| compound | case | functional | remark | result |
|---|---|---|---|---|
| reaction Al(CH3CH(CH2)CH3)2(EtCp)* → Al(CH3CH(CH2)CH3)2* + (EtCp)* on Al-terminated Ni2Al3(10-11) | - | harmonic transition-state theory on rev-vdW-DF2 | this method missed its lab check on barriers | log10 of the reverse rate coefficient in s⁻¹ per surface site at 300 °C, for unit coverages of the reacting species 4.9; log10 of the reactive sticking coefficient at 300 °C 0.0 |
| one Br atom on suspended 1H-WS2 monolayer with a closest-spaced top–bottom pair of S vacancies | activated complex for permeation | r2SCAN+rVV10 | bonds of the sheet break open; new bonds form within the sheet; an electronic state is unsure | separation from the middle plane of the host sheet 0.02 Å; Br Bader charge -0.50 e; magnetic moment in the PAW sphere of Br 0.03 Bohr magnetons; d_min(guest Br–sheet W) 2.39 Å; maximum displacement d_max of any atom in the sheet 1.43 Å; membrane deformation energy 6.54 eV |
| clean (110)-oriented GaSb surface | reaction Sn (adatom) + Ga (top layer) → Sn (top layer) + Ga (adatom) (incorporation of an adatom), cell cross-section 1.58 nm² parallel to the surface | r2SCAN+rVV10 | - | avg. Sn-substrate bond distance (adatom) 3.22 Å; mean Sn-host bond distance (Sn in the surface layer) 2.86 Å |
| bare W(110) | ordered monolayer of the thiol C18H38S (R-SH → RS* + ½ H2, R = octadecyl), 3.54 molecules per nm², 1 per cell | r2SCAN+rVV10 on rev-vdW-DF2 geometries | this kind of calculation missed its lab check; such changes were mostly too negative | work function shift relative to the uncoated surface -2.24 eV |